Simulation summary

| compound | symmetry | system | functional | remark | result |
|---|---|---|---|---|---|
| P on the Si site at the tetragonal WSi2(110)/Si-terminated 3C-SiC(111) coincidence interface | - | one impurity atom per 0.71 nm², near-coincidence match of 4:9 surface cells, in-plane rotation 0.2°, misfit accommodated by straining SiC -1.7% and -2.5% | r²SCAN | this method missed its lab check; an idealized interface, with no sites tried inside the SiC; includes a transfer of charge that parted faces wouldn't have | effect of solute on work of separation, per solute atom, Rice-Wang (positive = cohesion-enhancing, negative = embrittling), SiC-side fracture surface carrying the solute -0.33 eV; change in interfacial work of separation ΔW_sep per area, solute on the SiC side after fracture -0.07 J/m2 |
| Si-terminated (021) surface of C49-TiSi2 containing one Mo-on-Ti point defect at a depth of 4.5 Å | - | a<c<b cell choice | rev-vdW-DF2 | the real surface would probably be partly covered by its own adatoms | Δz of Mo from the topmost clean-surface atoms (positive outward) -4.46 angstrom; off-centre displacement of the molybdenum atom 0.05 angstrom; distance from the molybdenum atom to its nearest silicon neighbor 2.58 angstrom; Bader charge on Mo 0.22 e; greatest distance moved by a host atom 0.05 angstrom |
| aqueous conversion of [Pb(C3H4N2)2(H2O)4]²⁺ (octahedral, singlet, ligand bound by 2 ring N, protonated at ring N ×2) to [Pb(C3H4N2)2(H2O)3]²⁺ (square pyramidal, singlet, ligand bound by 2 ring N, protonated at ring N ×2) | - | balanced by liquid water; ligand, in any protonation state: pyrazole | ωB97M-V/SMD//B3LYP-D4 with 12 explicit outer waters and a learned potential's vibrations | not checked against measurements; unsure by about 10 kJ/mol | standard Gibbs energy change (ΔG°, 25 °C) 3.0 kJ/mol |
| hydroxylated m-HfO2(001) slab with 7.6 bridge-bonded OH per nm² of surface | - | O atom (bonded to Mo, and to Hf of the surface) of intact adsorbed MoO2Cl2, at a coverage of 0.95/nm² | HSE06 ΔSCF on r2SCAN+rVV10 geometries | not checked against measurements | O 1s binding energy shift relative to O bonded to Mo in gas-phase MoO2Cl2 -2.26 eV |
| (2×1) phase of H-covered Ge(001) | - | reaction Ge2H6(g) + H* → GeH3* + GeH4(g) (exchange with a surface group; the molecule's Ge atom gives one of its own H atoms to the leaving group, and takes the surface's) at a surface Sn atom next to Ge, 2.56 nm² simulation cell | HSE06-D3(BJ)//r2SCAN+rVV10 | not checked against measurements; a lower path may exist | Ea from the adsorbed state 1.69 eV; relative energy of the transition state (zero = separated reactants) 1.15 eV; effective energy barrier including the desorption step (largest climb from any state to any later state) 1.69 eV |
| Cu | Fm-3m | randomly placed Ni atoms on Cu sites, 25.0 per 100 lattice sites | r2SCAN on PBEsol geometries | - | electronic density of states at the Fermi energy, N(EF) 0.46 states/(eV atom) |
| Ga-N bond breaking by H2O in the water-solvated GaCl2(H2O)-NHGa(OH)2(H2O) cluster model of GaN | - | hydrolysis pathway, in pure water, 3 extra water molecules treated explicitly | r2SCAN-D4/SMD//B3LYP-D4 | this method missed its lab check; the metal has fewer neighbors than in many solids, so may react far more easily than its film; the metal may hold too few waters; ωB97M-V's barriers on metals are below measured ones; forms with a further bridge, which can be much lower, were left out | ΔG‡(25 °C, largest rise from reactants or any earlier minimum) 48.9 kJ/mol; log10 of the reaction rate per bond in 1/s from the Eyring equation for pure water at 25 °C 4.2 |
| 4H-SiC | P63mc, No. 186 | Ti-N pair (Ti_{Si}–N_{i}), 4H polytype, charge +2, spin 1/2, on the quasi-cubic site of Si, about Cs symmetry, nucleus: Si with 4 C at 1.84 to 1.90 Å, 2.69 Å from the atom with the most spin, mean of 2 alike | DD-PBE0 on HSE06 geometries | - | spin density integrated over the atom's Voronoi cell 0.060 electrons |
| B adatom on the ferromagnetic Ni(100) surface | - | 1.8 B/nm², most stable site | rev-vdW-DF2 | this method missed its lab check on pure metals | binding energy of B to the surface with respect to gaseous BH3 minus 3/2 H2 (negative when exothermic) -1.78 eV |
| (101)-oriented alpha-cristobalite SiO2 with 4.9 Q3 Si-OH surface sites per nm² | - | band of the O-C stretch of CH3 bonded to O (mixed with the Si-O stretch of O bonded to C and Si; 3 modes per cell) at the reacting site after the step O-H* + Si(nPr)(OMe)3 → O-Si(OMe)3* + C3H8, slab model with a cell area of 1.6 nm² | PBEsol | such values missed their lab check in r2SCAN+rVV10; the product may have lower forms | intensity-weighted harmonic frequency ΣI_iω_i/ΣI_i 1087 cm-1 |
| reactant complex of the gas-phase oxidative addition Cu(hfac) + CH3CH2I → Cu(C2H5)(hfac)I | - | singlet; hfac: hexafluoroacetylacetonate | ωB97M-V//ωB97X-D3(BJ) | not checked against measurements | H(298 K) − ΣH(free reactants, 298 K) -101.9 kJ/mol |
| V_O in amorphous In-Ga-O (In:Ga = 1:5 at. ratio) | - | N = 180 atoms, sample 6 | HISS + transition-state theory with r2SCAN prefactors | a learned potential made the glass; not checked against measurements; corrected for the glass's own relaxation | log₁₀(D / cm² s⁻¹) at 100 °C for EF = E_CBM, including trapping at q = 0 -42.7 |
| a single Pt adatom on Si(100)-(2×1), with one H on each dimer atom | - | - | HSE06//r2SCAN+rVV10 | the same calculation in r2SCAN+rVV10 missed its lab check on barriers; the adatom is metastable, as it's lower once it enters or rearranges the surface; it may sink or react before it hops | adatom migration barrier for hopping in the most favourable direction 0.604 eV; hopping diffusion barrier along the second easiest direction 0.887 eV |
| thermal ALD of Mo on Mo(321) using MoO2I2 and H2O | - | doses: 10 Pa for 2 s then 100 Pa for 10 s, with 5 s purges | a mean-field microkinetic model on RPBE//rev-vdW-DF2 (worse than guessing on published processes) | this model missed its lab check; every site acts as a step edge in the model; saturation is unsure, as dense layers rebuild the surface; no growth of Mo; that may be false, as this functional puts deposition too far uphill | net Mo growth per cycle at 400 °C -0.0059 atoms/nm² |
| bare α-Al2O3(0001) | - | W atom (bonded to O and 4 Cl, and to O of the surface) of intact adsorbed WOCl4, coverage 0.73 per nm² | r2SCAN ΔSCF on r2SCAN+rVV10 geometries | not checked against measurements; partly dissociated, with a bond stretched by over 18%; at best metastable, as a reacted form is lower; a bond of the surface opens; less sure for a transition metal in a compound | ΔEB^IS(W 4f7/2) with respect to W bound to O and 4 Cl in gaseous WOCl4 0.07 eV |
| gaseous ZrMe(OMe) | - | name: methoxo(methyl)zirconium | G0W0@ωB97X-D3(BJ)//ωB97X-D3(BJ) | not checked against measurements; a ground state's spin is unsure | ionization energy of occupied level 7, counted from the highest, degenerate levels grouped 15.5 eV; ionization energy of occupied level 8, counted from the highest, degenerate levels grouped 15.5 eV; ionization energy of occupied level 9, counted from the highest, degenerate levels grouped 21.1 eV; ionization energy of occupied level 10, counted from the highest, degenerate levels grouped 22.0 eV; ionization energy of occupied level 11, counted from the highest, degenerate levels grouped 29.9 eV; ionization energy of occupied level 12, counted from the highest, degenerate levels grouped 35.4 eV |